DFT results

Q: What does r2SCAN with HSE06 band edges give for a nickel substitutional on germanium (Ni_{Ge}) in zinc-blende Ge0.5Si0.5 (remark: less sure for a partly filled d or f shell; a charge may not be stable; this method missed its lab check)?
A: The double acceptor level (-1/-2) above Ev is 0.89 eV and the double acceptor level (-1/-2) below Ec is 0.20 eV.

Q: What does PBEsol on HSE06 geometries give for a hydrogen interstitial adjacent to a zinc-on-gallium antisite defect (H_{i}–Zn_{Ga}) in GaInO4Zn (P2/m) (Ga and Zn ordered in rows, charge +1, spin 1/2, about C1 symmetry, nucleus: O with 2 Ga at 1.90 to 2.14 Å and 2 Zn at 1.98 to 2.02 Å, 2.62 Å from the atom with the most spin)?
A: The ¹⁷O isotropic hyperfine coupling constant is -3.36 MHz, the axial component of the ¹⁷O hyperfine tensor, (A∥ − A_iso)/2 is -8.80 MHz, the ¹⁷O quadrupole coupling constant is -2.07 MHz and the site spin magnetisation (Voronoi-cell integration) is 0.053 electrons.